HISS run on oxygen interstitial in melt-quenched amorphous InGaZnO4 (3 K/ps), at a site where it rests at charge 0 as a peroxide ion, with O bonded to In at 2.19 Å, In at 2.22 Å, Zn at 2.26 Å, and O bonded to Ga at 2.10 Å, Zn at 2.11 Å (remark: a learned potential made the glass; not checked against measurements, and a related check on crystals missed; a single hole may be bound too weakly; one site in one model) finished: effective correlation energy U = -0.70 eV
optB88-vdW//rev-vdW-DF2 run on loss of one N atom from adsorbed HCN to the Co/Si-terminated CoSi(100) surface, leaving CH* and N* (remark: the same calculation in rev-vdW-DF2 missed its lab check) finished: activation barrier from the adsorbed reactant = 1.33 eV, energy of the transition state relative to the gas-phase reactant = 0.12 eV
RPBE//rev-vdW-DF2 run on Rh(111) with adsorbed CH2CHCHO (remark: the same calculation in rev-vdW-DF2 missed its lab check) finished: adsorption energy (negative if bound) = -0.77 eV, formation energy (against CH4(g), H2O(g) and H2(g)) = 4.07 eV
rev-vdW-DF2 on r2SCAN+rVV10 geometries run on Li adatom on freestanding pristine h-BN monolayer, biaxially stretched by 6% (remark: the same calculation in r2SCAN+rVV10 missed its lab check) finished: binding energy (at its deepest site, against the free atom, positive if bound) = 0.20 eV, energy relative to the free atom (at the transition state for passing through) = 3.99 eV